Calculated properties

With TASK on r2SCAN geometries, we obtain for heavily doped ZnTe (F-43m) with 1.56% substitution of Te by Sb ([Sb] = 2.8×10²⁰ cm⁻³) (periodic array of neutral dopants, at the undoped r2SCAN+rVV10 lattice, no spin-orbit coupling) (remark: not checked against measurements; its carriers are neither clearly free nor bound) a CBM shift upon doping, with host-core alignment of 0.026 eV, an unfolded weight at the conduction band edge E$_{c}$ of 98 % and a Sb contribution to the conduction band minimum of 0.4 %.
With r2SCAN, we obtain for heavily doped GaAs (F-43m) with 1.56% substitution of As by Sn ([Sn] = 3.4×10²⁰ cm⁻³) (periodic array of neutral dopants, at the undoped r2SCAN lattice, no spin-orbit coupling) (remark: not checked against measurements; its carriers are neither clearly free nor bound) a CBM shift upon doping, with host-core alignment of 0.037 eV, an unfolded weight at the conduction band edge E$_{c}$ of 96 % and a Sn contribution to the conduction band minimum of 0.2 %.
With r2SCAN on r2SCAN+rVV10 geometries, we obtain for 2H-stacked MoSe$_{2}$ (P63/mmc) in which nitrogen substitutes for 1% of the selenium atoms (impurity density 3.2×10²⁰ cm⁻³) (bulk layered crystal, periodic array of neutral dopants, at the undoped r2SCAN+rVV10 lattice, no spin-orbit coupling) (remark: not checked against measurements; its carriers are neither clearly free nor bound) a CBM shift upon doping, with host-core alignment of 0.030 eV, an unfolded weight at the conduction band edge E$_{c}$ of 95 %, a N contribution to the conduction band minimum of 0.1 % and a minority-spin CBM minus majority-spin CBM of 0.009 eV.
Calculations on γ-InSe (R3m) with N on 3.12% of the Se sites (5.3×10²⁰ cm⁻³) (bulk layered crystal, periodic array of neutral dopants, site beside 3 In (in its layer's upper half, along z), at the undoped r2SCAN+rVV10 lattice, site symmetry 3m, no spin-orbit coupling) with LAK on r2SCAN+rVV10 geometries (remark: not checked against measurements; another form is close in energy, and other methods may prefer it; its carriers are neither clearly free nor bound) yield a CBM shift upon doping, with host-core alignment of -0.082 eV, an unfolded weight at the conduction band edge E$_{c}$ of 96 %, a N contribution to the conduction band minimum of 1.5 % and a minority-spin CBM minus majority-spin CBM of 0.027 eV.